compound & case & functional & remark & result \\
\hline
oxidation of the Si–Ge bond in SiH₂(GeH₃)-GeH₃ (a cluster model of SiGe) by aqueous H₂O₂ in the presence of H₃O⁺ & concerted oxidation pathway, 3 extra explicit waters, 1 mol L⁻¹ pre-associated etchant & ωB97M-V/SMD//B3LYP-D4 & this method missed its lab check; the change with temperature is unreliable; ωB97M-V's barriers for Ge and SiGe are far above those from measured etch rates & activation free energy at 80 °C (largest rise from the reactants or any earlier minimum) 141.0 kJ/mol; log10 of the pseudo-first-order Eyring rate constant per bond in s⁻¹ at 80 °C and 1 mol/L preassociated etchant -8.0 \\
the gas-phase dissociative electron attachment e⁻ + RuF3Cl → RuF2Cl⁻ + F & - & CCSD(T)//ωB97X-D3(BJ) & not checked against measurements; a large triples correction; a ground state's spin is unsure & thermochemical onset at 0 K -0.09 eV \\